1. (-111) facet of monoclinic ZrO2, bare before replacement of O by 2 Cl at 3.0 nm⁻², recoil ejection of ZrCl from the surface, Zr at z_top − 2.35 Å (z_top = highest atom), ZrCl kicked as one unit along the outward normal with its shared ligands, bonded to the surface via 4 Zr-O, 1 Zr-Cl and 1 Cl-Zr, A = 1.33 nm², T = 0 K, 21.91 eV recoil, single trajectory, fragment = kicked atoms + ligands that went with them − any that came off: r2SCAN molecular dynamics rise of the departing fragment (at 89.89 fs) 3.54 Å, rise of the departing fragment (at 112.39 fs) 4.01 Å, rise of the departing fragment (at 136.26 fs) 4.50 Å, rise of the departing fragment (at 173.95 fs) 5.02 Å, rise of the departing fragment (at 224.61 fs) 5.51 Å, rise of the departing fragment (at 302.43 fs) 6.01 Å
2. interstitial F at the (112)[1-10] symmetric tilt grain boundary in C11b WSi2, most stable interstitial site that displaces no host atom, one solute atom per 0.82 nm²: DFT (r2SCAN) (remark: not checked against measurements) segregation energy from an interstitial site in bulk WSi2 (negative if bound) -3.24 eV
3. Rh(cyclo[CCH2CH2CHCHCH2CH2CH])(C5H4Et)/Rh(100): optB88-vdW//rev-vdW-DF2 (remark: the same calculation in rev-vdW-DF2 missed its lab check; an adsorbate's ring lies on the surface, and has nearly left its metal; some starts fell apart, so it may be short-lived) formation energy (against Rh(s), CH4(g) and H2(g)) 11.48 eV
4. O diffusion toward the bulk at the Si/Ti-terminated (131) face of TiSi2 in the C54 phase, axes a < b < c, the most weakly bound atom of an adsorbed layer of 5.4 O atoms/nm² (4 per cell), with the others left on the surface, from its most stable site up to 2.15 Å deep to that 2.15 to 4.3 Å deep: rev-vdW-DF2 (remark: not checked against measurements; metastable, as a structure with another adatom moved lies lower) overall barrier (without zero-point energy) 0.93 eV, zero-point correction to the barrier -0.01 eV, rate prefactor (300 °C) 5.8e+12 s⁻¹